Calculated properties

Zr3SiO8 (space group P2/m), at 10 GPa by DFT (PBEsol) → volume per atom 11.0 A^3/atom
trigonal Ba3N2O12Si6 (space group P-3), +2% strain applied along the [1-100] axis by DFT (PBE) → electron band mass 0.48 m_0